First-principles data

| Formula | Space group | System | Method | Remark | Result |
|---|---|---|---|---|---|
| vanadium molybdenum oxide V$_{3}$MoO$_{6}$ | R3, no. 146 | ε = +2.4% along [0001], all other strain components zero | DFT-PBE | doubtful | magnetization M 0.31 μB per atom |
| LiYAgP2 | Pmmm | +1% uniaxial strain along [010] | PET-MAD-S 1.6 (machine-learned potential) | - | atomic volume 17.6 Å^3/atom |
| hafnium titanium nitride Hf$_{4}$Ti$_{3}$N$_{7}$ | C2/m, no. 12 | - | DFT-r2SCAN | - | minimum distance from Ti to its nearest neighbors 2.160 angstrom; maximum first-shell Ti–neighbour separation r$_{max}$ 2.285 angstrom |
| Ta2NbN3 | P-62m | +4.5% shear strain between [1-100] and [11-20] | DFT-PBEsol | - | average nearest-neighbor distance ⟨d$_{NN}$⟩ 2.076 angstrom; minimum distance from N to its nearest neighbors 2.030 angstrom; maximum first-shell N–neighbour separation r$_{max}$ 2.165 angstrom |
| lanthanum scandium oxide La$_{3}$ScO$_{6}$ | Cm, no. 8 | - | DFT-r2SCAN | - | atomic volume 16.0 Å^3/atom |
| strontium vanadium rhenium oxide Sr$_{3}$V$_{2}$ReO$_{9}$ | C2, no. 5 | - | DFT-r2SCAN | - | max. atomic spin moment m$_{s}$ 1.500 μ_B |
| ordered Ge$_{1.5}$Si$_{1.5}$N$_{4}$ | C2, no. 5 | - | MACE-MPA-0 (machine-learned potential) | - | formation energy from the elements -0.53 eV per atom |
| PtNi$_{2}$GeSi$_{2}$ | Pmm2, no. 25 | under 4 GPa pressure | DFT-PBEsol | - | electronic density of states near the Fermi level (within about 0.4 eV) 0.262 states/eV per atom |